compound & system & functional & remark & result \\
\hline
Lu adatom on the Si-terminated LuSi(110) surface (CrB structure) & bulk-terminated, minimum-surface-energy termination & RPBE & the same calculation in r2SCAN missed its lab check on pure metals' adatoms; uses lower magnetic states in which it wasn't relaxed & energy barrier to migration parallel to [001] 1.03 eV; diffusion activation energy Q = E_f + E_m along [001], stoichiometric crystal at 300 °C 1.32 eV; migration barrier across [001] 1.32 eV; effective diffusion barrier across [001], formation energy plus migration barrier, stoichiometric crystal at 300 °C 1.61 eV \\
Cu_Al at the Σ3 (112)[1-10] STGB in CsCl-type NiAl & replacing the most tightly squeezed aluminum atom, one solute atom for every 0.80 nm² & DFT-r2SCAN & not checked against measurements & segregation energy relative to a substitutional site in bulk NiAl (negative = favorable segregation) 0.01 eV \\